Simulation summary

- cubic NpH₂ (neptunium dihydride) (Fm3̄m), (111) face, 8.9 Å film: PBEsol (remark: not the ground state) WF 3.3 eV
- rhombohedral Ba₃P₂O₈ (R3̄m): r2SCAN+D4 calculated largest E_g near the Fermi energy 5.976 eV, calculated ε(lowest unoccupied) − ε(highest occupied) 5.976 eV
- Ta2WMo2Si3 (C2/c): TM density of states N(E) averaged over approximately E_F ± 0.4 eV 0.492 states/eV per atom
- triclinic CrZnPO₅ (P1̄), neutral oxygen vacancy (VO) (site 1 of 3), 32-atom cell, from the pure elements: r2SCAN defect formation energy 4.6 eV